Simulation summary

[DD-PBE0 on HSE06 geometries] wurtzite AlN (P63mc), Tc on Al's site, charge -1, spin 5/2, about C3v symmetry, nucleus: Tc with 4 N at 2.14 to 2.15 Å, part of the defect and with the most spin (remark: transition-metal guests' couplings missed their lab check; the orbital term is left out, and may be large): isotropic ⁹⁹Tc hyperfine coupling a = -259 MHz, ⁹⁹Tc dipolar hyperfine constant b (A∥ = a + 2b) = 0.36 MHz